the reaction CH3C(O)NCH2* + O* → CH3C(O)NCH* + OH* on the Ir(111) surface was studied in r2SCAN+rVV10//rev-vdW-DF2 (remark: not checked against measurements), where its reaction energy (each species adsorbed separately) equals 0.43 eV.